Simulation summary

## NbN (niobium nitride) (No. 187), Mo_i diffusion
RPBE on r2SCAN geometries results
remark: not checked against measurements
energy barrier for migration parallel to [001]: 1.80 eV
E_m (3D): 2.08 eV
E_sol of Mo at the highest saddle point (μ_Mo = E_bulk): 12.85 eV

## TiSi2 (titanium disilicide) (No. 70), Pd diffusing by the vacancy mechanism, occupying the Si lattice site, associated with a missing Si atom, lattice constants in the order c > b > a
r2SCAN results
remark: not checked against measurements; an upper bound; activation energies built on it missed their lab check
activation energy for migration within the (001) plane: 1.14 eV
upper bound on the 3D migration barrier: 1.17 eV
maximum saddle-point energy of the dopant-moving jumps, with the lowest dopant–vacancy pair as zero: 0.98 eV

## diffusion of the interstitial H along the Σ5 (310)[001] symmetric tilt grain boundary in rock-salt TiN
r2SCAN results
remark: not checked against measurements
migration activation energy E_a,m parallel to [001]: 1.34 eV
migration activation energy E_a,m parallel to [1-30]: 1.72 eV
minimum migration barrier over directions, relative to the bulk value: 1.05 eV
migration barrier in the easiest direction minus the bulk's, plus the segregation energy: -1.51 eV

## monoclinic hafnium oxide (No. 14), Vac_O-mediated F_O diffusion, path: the lowest for long-range travel within one plane, charge +1
r2SCAN results
remark: not checked against measurements
migration barrier E_m: 2.93 eV

## Ti2AlN (No. 194), Ru diffusing by the vacancy mechanism, substituting for Al, as a complex with a vacant Al site
optB86b-vdW on r2SCAN geometries results
remark: not checked against measurements; activation energies built on it missed their lab check
activation energy for migration within the (001) plane: 0.79 eV
maximum saddle-point energy of the dopant-moving jumps, with the lowest dopant–vacancy pair as zero: 0.76 eV

## bixbyite indium oxide (No. 206), La_i diffusion, path: the lowest for long-range travel, charge +3
r2SCAN results
remark: not checked against measurements
migration barrier E_m: 2.36 eV
activation volume for migration (positive when the barrier increases with pressure): 10.2 Å³
lowest slope of migration energy vs. tensile biaxial strain in the (001) plane among hop orientations: -194 meV/%
maximum ∂E_m/∂ε_biax over orientations, (001) plane, tensile strain positive: 1 meV/%
lower limit over orientations of the slope of hopping barrier versus tensile strain, uniaxial loading along [110]: -109 meV/%
max. dE_m/dε over orientations (uniaxial stress ∥ [110], tensile ε > 0): 70 meV/%

## Ta2AlC (No. 194), Co_i diffusion
r2SCAN results
remark: not checked against measurements
activation energy for migration within the (001) plane: 0.73 eV
upper bound on the 3D migration barrier: 6.44 eV
E_sol of Co at the highest saddle point (μ_Co = E_bulk): 1.56 eV

## Rh (rhodium) (No. 225), Ru diffusing by the vacancy mechanism, substituting for Rh, as a complex with a vacant Rh site
RPBE on r2SCAN geometries results
remark: not checked against measurements
E_m (3D): 2.01 eV
maximum saddle-point energy of the dopant-moving jumps, with the lowest dopant–vacancy pair as zero: 2.01 eV
solute–vacancy binding energy (positive = attractive): 0.00 eV

## C (carbon) (No. 227), H_i diffusion, path: the lowest for long-range travel, charge +1
PBEsol results
migration barrier E_m: 0.06 eV

## diamond cubic silicon, Li_i diffusion, path: the lowest for long-range travel, charge +1
r2SCAN results
migration barrier E_m: 0.65 eV

## MoC (P-6m2), Co migration by the vacancy mechanism, on Mo's site, paired with a vacancy of Mo
optB86b-vdW on r2SCAN geometries results
remark: not checked against measurements; activation energies built on it missed their lab check
activation energy for migration within the (001) plane: 2.84 eV
upper bound on the 3D migration barrier: 3.30 eV
maximum saddle-point energy of the dopant-moving jumps, with the lowest dopant–vacancy pair as zero: 2.30 eV

## ZrB2 (zirconium diboride) (No. 191), Al_i diffusion
PBEsol on r2SCAN geometries results
remark: not checked against measurements; a lower path may be missing
E_m (3D): 3.87 eV
diffusion barrier between interstitial sites, excluding paths that rest on a host atom's site: 0.34 eV